Simulation summary

At the r²SCAN+rVV10//rev-vdW-DF2 level, CH₃ on Si-precovered (9.8 nm⁻²), Si-terminated NbSi₂(101̄2) (lateral cell area: 1.53 nm²) (remark: the same calculation in rev-vdW-DF2 missed its lab check on clean surfaces) shows a surface binding energy of the adsorbate, E_b (negative if bound) of -2.81 eV and a ΔE_ads relative to the clean surface (positive = weaker adsorption) of -0.29 eV. According to rev-vdW-DF2//r²SCAN+rVV10, Sn(NMe2)4 adsorbed on Si(100)-(2×1), with one NH2 and one H on each dimer, and every NH2 on the same side of the row (coverage 0.85 × 10¹⁴ cm⁻², molecular state) (remark: not checked against measurements) has an adsorption energy, negative when adsorption is favourable of -0.75 eV. At the rev-vdW-DF2 level, adsorbed H₂ on IrAl(110) (mixed Al/Ir termination, Al precoverage 3.9 nm⁻²) (lateral cell area: 1.02 nm²) (remark: this method missed its lab check on clean surfaces) shows a surface binding energy of the adsorbate, E_b (negative if bound) of -0.06 eV. According to vdW-DF2, Ta(110) with adsorbed MoCl₅ and no other surface species or termination layer (coverage 0.81 × 10¹⁴ cm⁻², molecular state) (remark: the same calculation in r2SCAN+rVV10 missed its lab check; at best metastable, as a reacted form is lower in r2SCAN+rVV10) has an adsorption energy, negative when adsorption is favourable of -5.89 eV. According to r²SCAN+rVV10//rev-vdW-DF2, Mo((CH3)3CN)2(N(CH3)2)2 adsorbed on Mo(110) precovered with 14.3 Al per nm² (lateral cell area: 1.75 nm²) (remark: the same calculation in rev-vdW-DF2 missed its lab check on clean surfaces) has a surface binding energy of the adsorbate, E_b (negative if bound) of -2.55 eV and a ΔE_ads relative to the clean surface (positive = weaker adsorption) of 2.73 eV. According to ωB97M-V//r²SCAN+rVV10, Hf(NEtMe)4 adsorbed on hydroxylated wurtzite ZnO(0001), with 5.6 bridging OH per nm² (coverage 0.69 per nm², intact) (remark: not checked against measurements; the slab has an unscreened polarization field; a bond of the surface opens) has an adsorption energy, negative when adsorption is favourable of -3.00 eV. According to RPBE//rev-vdW-DF2, CH₃NCH₂/Mo₅Si₃(110) (Si-terminated) (remark: the same calculation in rev-vdW-DF2 missed its lab check) has a surface binding energy of the adsorbate, E_b (negative if bound) of -1.19 eV and a ΔE_f (vs. CH₄(g), NH₃(g), H₂(g)) of 2.13 eV. According to RPBE//rev-vdW-DF2, atomic F adsorbed on Si-terminated tetragonal WSi2(112) precovered with 16.9 Si per nm² (1.24 nm² cell) (remark: the same calculation in rev-vdW-DF2 missed its lab check on clean surfaces; the surface itself rearranges; the layer rearranges into a lower form than its reference; the layer has a lower arrangement that the search missed) has a surface binding energy of the adsorbate, E_b (negative if bound) of -5.26 eV. At the rev-vdW-DF2 level, CH3CH2OH adsorbed on Rh(111) precovered with 3.0 CH2CHCH2 per nm² (1.01 nm² cell) (remark: this method missed its lab check on clean surfaces) shows a surface binding energy of the adsorbate, E_b (negative if bound) of -0.60 eV. At the optB88-vdW//rev-vdW-DF2 level, Al(CH3CH(CH2)CH3)3 adsorbed on Al/Sc-terminated Al3Sc(111) precovered with 3.4 N(CH3)2 per nm² (2.03 nm² cell) (remark: the same calculation in rev-vdW-DF2 missed its lab check on clean surfaces) shows a surface binding energy of the adsorbate, E_b (negative if bound) of -0.73 eV. According to r²SCAN+rVV10//rev-vdW-DF2, Al(CH3CH(CH2)CH3)3 adsorbed on Al/Cu-terminated θ-CuAl2(101) (remark: the same calculation in rev-vdW-DF2 missed its lab check; some starts fell apart, so it may be short-lived) has a surface binding energy of the adsorbate, E_b (negative if bound) of -1.15 eV and an energy of formation from Al(s), CH₄(g) and H₂(g) of 7.62 eV. At the RPBE-D3//r²SCAN+rVV10 level, MgCp2 adsorbed on fluorinated bixbyite Y2O3(111), with 3.1 bridging F per nm² (coverage 0.52 × 10¹⁴ cm⁻², molecular state) (remark: not checked against measurements; partly dissociated, with a bond stretched by over 18%) shows an adsorption energy, negative when adsorption is favourable of -1.56 eV.